Simulation summary

compound; symmetry; system; method; remark; result
D024 TiNi3; -; -; HSE06 with spin–orbit coupling; -; "undoped carriers of each sign (300 K) 1.4e+21 per cm³; undoped carriers of each sign (600 K) 1.4e+21 per cm³; undoped carriers of each sign (900 K) 1.5e+21 per cm³"
hexagonal Pd2Si; -; -; DFT-r2SCAN; -; "resistivity rise at 300 K 0.35 % per K; resistivity at 77 K 4.5 μΩ cm; resistivity of 8nm wire along best of three axes at 300 K 35 μΩ cm; current weighted mean free path at 300 K 9.1 nm; Drude lifetime at 300 K 11 fs; electronic thermal conductivity by Wiedemann Franz at 300 K 33 W/(m K)"
Cu2HgGeTeS3; No. 8; n-type carriers; r²SCAN with spin–orbit coupling; The undoped crystal's own electrons and holes change the coefficient by 10 μV/K or more up to 10¹⁹ per cm³ at 600 K and up to 10¹⁹ at 900 K, and the second set's often at heavier doping and lower temperature too. Those values hang on the gap, and on giving electrons and holes the same relaxation time. r2SCAN usually makes a gap too narrow. HSE06 gives these bands a gap of 0.80 eV; "highest power factor over relaxation time (with a coefficient of at least 100 microvolt per K, 300 K) 1.7 ×10¹⁰ W/(m K² s); highest power factor over relaxation time (with a coefficient of at least 100 microvolt per K, 600 K) 8.3 ×10¹⁰ W/(m K² s); highest power factor over relaxation time (with a coefficient of at least 100 microvolt per K, 900 K) 18 ×10¹⁰ W/(m K² s)"
RbBe2(BO3)F2; No. 155; -; DFT-r2SCAN; signs depend on the cell's orientation; "Pockels coefficient (r11) -0.47 pm/V; Pockels coefficient (r41) 0.09 pm/V"
AgPtF6; No. 2; at 300 K; DFT-r2SCAN; -; "lattice thermal conductivity (a) 1.6 W/(m K); lattice thermal conductivity (b) 1.8 W/(m K); lattice thermal conductivity (c) 1.9 W/(m K)"
CaWON2; No. 1; hole transport; r²SCAN with spin–orbit coupling; The undoped crystal's own electrons and holes change the coefficient by 10 μV/K or more up to 10¹⁸ per cm³ at 900 K, and the second set's often at heavier doping and lower temperature too. Those values hang on the gap, and on giving electrons and holes the same relaxation time. r2SCAN usually makes a gap too narrow. HSE06 gives these bands a gap of 1.62 eV; "Seebeck coefficient at 600 K (doping 1e+18 per cm³) 667 μV/K; Seebeck coefficient at 600 K (doping 1e+19 per cm³) 469 μV/K; Seebeck coefficient at 600 K (doping 1e+20 per cm³) 273 μV/K; Seebeck coefficient at 600 K (doping 1e+21 per cm³) 92 μV/K"
Ba2CdB6O12; No. 148; hole transport; r²SCAN with spin–orbit coupling; -; "Seebeck coefficient at 600 K (doping 1e+18 per cm³) 783 μV/K; Seebeck coefficient at 600 K (doping 1e+19 per cm³) 585 μV/K; Seebeck coefficient at 600 K (doping 1e+20 per cm³) 386 μV/K; Seebeck coefficient at 600 K (doping 1e+21 per cm³) 186 μV/K"
Ba3Nb2MoO9; P-3m1; at 300 K; r²SCAN+U; "metallic, and in good metals electrons carry most of the heat; the lattice part leaves out scattering by electrons, so may be too high"; "lattice thermal conductivity (a) 8.2 W/(m K); lattice thermal conductivity (b) 8.2 W/(m K); lattice thermal conductivity (c) 8.6 W/(m K)"